DFT results

r2SCANh predicts that a substitutional Si impurity at the Ge site (Si$_\text{Ge}$) in ZnAl$_{2}$GeN$_{4}$ [I$\bar{4}$2m] (substitution level 1/5) has a theoretical widest gap near the Fermi level of 4.375 eV and a theoretical gap between filled and empty levels of 4.375 eV.
HSE06 gives a substitutional Pb impurity at the Ca site (Pb$_\text{Ca}$) in Ca$_{2}$Ga$_{2}$O$_{5}$ [Ima2] (substitution level 1/8) a theoretical widest gap near the Fermi level of 3.734 eV and a theoretical gap between filled and empty levels of 3.734 eV.
HSE06 gives a neutral missing K atom (v$_\text{K}$) (site 2 of 2) in K$_{4}$Cu$_{2}$AsSb [Amm2] (simulation box of 32 atoms) a theoretical widest gap near the Fermi level of 1.594 eV and a theoretical gap between filled and empty levels of 0.000 eV.
DD-PBE0 gives Br substituting for Cl in RbMgRhCl6 [P312] (1 in 18) a theoretical widest gap near the Fermi level of 5.238 eV and a theoretical gap between filled and empty levels of 5.238 eV.